First-principles data

When gaseous GaCp is calculated with ωB97M-V//PBE0-D3(BJ), the ground-state spin multiplicity is 1.
When gaseous IrO⁺ (cation of: iridium monoxide) is calculated with ωB97M-V//ωB97X-D3(BJ), the ground-state spin multiplicity is 5.
We ran ωB97M-V//ωB97X-D3(BJ) on gaseous TiH2⁻ (anion of: titanium dihydride) (remark: a ground state's spin is unsure) and found that its ground-state spin multiplicity is 4.
We ran ωB97M-V//PBE0-D3(BJ) on gaseous CuI2 (remark: spin-orbit coupling is treated only roughly) and found that its ground-state spin multiplicity is 2.
When gaseous NiCl2(AsH3) is calculated with ωB97M-V//PBE0-D3(BJ), the ground-state spin multiplicity is 3.
We ran ωB97M-V//ωB97X-D3(BJ) on gaseous MoMeCl3⁺ (cation of: trichloro(methyl)molybdenum) and found that its ground-state spin multiplicity is 2.
We ran ωB97M-V//ωB97X-D3(BJ) on gaseous PdCpF⁻ (anion of: (cyclopentadienyl)fluoropalladium) and found that its ground-state spin multiplicity is 2.
When gaseous Rh(OAc)3⁻ (anion of: tris(acetato)rhodium) is calculated with ωB97M-V//ωB97X-D3(BJ), the ground-state spin multiplicity is 2.
When gaseous Ir((CH3)3CNH)F5 is calculated with ωB97M-V//ωB97X-D3(BJ) (remark: spin-contaminated), the ground-state spin multiplicity is 2.
When gaseous P(OEt) (name: ethoxophosphorus) is calculated with ωB97M-V//ωB97X-D3(BJ), the ground-state spin multiplicity is 3.
We ran ωB97M-V//ωB97X-D3(BJ) on gaseous RuOCl2 (name: dichlorooxoruthenium) (remark: a ground state's spin is unsure) and found that its ground-state spin multiplicity is 1.
We ran ωB97M-V//ωB97X-D3(BJ) on gaseous MoCl3(NH2)⁻ (anion of: amidotrichloromolybdenum) and found that its ground-state spin multiplicity is 4.
When gaseous Co(OAc)2 is calculated with ωB97M-V//PBE0-D3(BJ), the ground-state spin multiplicity is 4.
We ran ωB97M-V//ωB97X-D3(BJ) on gaseous TiMeF⁺ (cation of: fluoro(methyl)titanium) and found that its ground-state spin multiplicity is 2.
When gaseous Rh(acac)(CO)⁺ (cation of: (acetylacetonato)(carbonyl)rhodium) is calculated with ωB97M-V//ωB97X-D3(BJ), the ground-state spin multiplicity is 2.
We ran ωB97M-V//PBE0-D3(BJ) on gaseous MnBr2 and found that its ground-state spin multiplicity is 6.
When gaseous Cr(hfac)3 (hfac: hexafluoroacetylacetonato) is calculated with ωB97M-V//PBE0-D3(BJ), the ground-state spin multiplicity is 4.
When gaseous RhCl(PF3) (name: chloro(trifluorophosphine)rhodium) is calculated with ωB97M-V//ωB97X-D3(BJ) (remark: a ground state's spin is unsure), the ground-state spin multiplicity is 3.
When gaseous GaMe(NCO)⁻ (anion of: (isocyanato)(methyl)gallium) is calculated with ωB97M-V//ωB97X-D3(BJ), the ground-state spin multiplicity is 1.
We ran ωB97M-V//ωB97X-D3(BJ) on gaseous MoCl4(PMe3)⁻ (anion of: tetrachloro(trimethylphosphine)molybdenum) and found that its ground-state spin multiplicity is 4.
When gaseous CoCl2(PH3) (name: dichloro(phosphine)cobalt) is calculated with ωB97M-V//ωB97X-D3(BJ), the ground-state spin multiplicity is 4.
When gaseous Ru(CH2CHCH2)2(cod) (cod: 1,5-cyclooctadiene) is calculated with ωB97M-V//PBE0-D3(BJ), the ground-state spin multiplicity is 1.
We ran ωB97M-V//ωB97X-D3(BJ) on gaseous Cr(acac)⁺ (cation of: (acetylacetonato)chromium) and found that its ground-state spin multiplicity is 5.
We ran ωB97M-V//ωB97X-D3(BJ) on gaseous MoCl(CO)2⁻ (anion of: dicarbonylchloromolybdenum) and found that its ground-state spin multiplicity is 3.